Crystal	Method	Sn-F distance to the leaving ligand in the reactant [Å]	Total Wiberg-Mayer bond order to the leaving ligand	Relaxed force constant of the bond that breaks [N/m]	Bader charge on the leaving ligand in the reactant [e]	Electronic dissociation energy to unrelaxed fragments [kJ/mol]
the gas-phase reaction SnMe3F → SnMe3 + F	PBE0-D3(BJ)	1.945	0.57	328	-0.76	524